Calculated properties

PBEsol at r²SCAN's lattice run on ZnO, pair made of substitutional Na on the Zn site and an O vacancy defect, net charge +1, C1 with pseudo-Cs symmetry finished: interatomic distance d_Na–O from the defect Na, averaged over 3 adjacent O atoms = 2.186 angstrom